Task: estimate the r2SCAN+rVV10 result for the reaction AlMe3 → C3H8Al* + H* (by C-H scission; AlMe3 = trimethylaluminium) at a full inhibitor layer of butanethiol (bound by BuSH → C4H9S* + ½ H2; 6.1 per nm²) on clean (110) surface of tungsten (cell footprint 1.48 nm²) (remark: the inhibitors move aside, over an unknown barrier).
Answer: reacting C-H distance at the transition state 1.46 Å, reacting H-W distance at the transition state 1.83 Å and reacting C-W distance at the transition state 2.37 Å

Task: estimate the r2SCAN+rVV10 result for the reaction Ru(EtCp)2 → C14H17Ru* + H* (by C-H scission; Ru(EtCp)2 = bis(ethylcyclopentadienyl)ruthenium) at a full inhibitor layer of benzoic acid (bound by PhCOOH → C7H5O2* + ½ H2; 1.9 per nm²) on clean (0001) surface of ruthenium (cell footprint 1.57 nm²) (remark: the inhibitors move aside, over an unknown barrier).
Answer: reacting C-H distance at the transition state 1.61 Å, reacting H-Ru distance at the transition state 1.68 Å and reacting C-Ru distance at the transition state 2.22 Å

Task: estimate the r2SCAN+rVV10 result for the reaction HfCp(NMe2)3 → C11H22HfN3* + H* (by C-H scission; HfCp(NMe2)3 = (cyclopentadienyl)tris(dimethylamido)hafnium) at a full inhibitor layer of thiophene (bound by thiophene → C4H3S* + ½ H2; 4.7 per nm²) on clean (111) surface of copper (cell footprint 1.48 nm²).
Answer: reacting C-H distance at the transition state 1.77 Å, reacting H-Cu distance at the transition state 1.83 Å and reacting C-Cu distance at the transition state 3.13 Å

Task: estimate the r2SCAN+rVV10 result for the reaction Mo(cht)(CO)3 → C10H7MoO3* + H* (by C-H scission, on the surface's metal atoms; Mo(cht)(CO)3 = tricarbonyl(cycloheptatriene)molybdenum) at a full inhibitor layer of 3-hexyne (bound by hexyne → C6H9* + ½ H2; 2.8 per nm²) on clean TiN(100) surface (cell footprint 1.78 nm²).
Answer: reacting C-H distance at the transition state 1.82 Å, reacting H-Ti distance at the transition state 1.99 Å and reacting C-Ti distance at the transition state 3.71 Å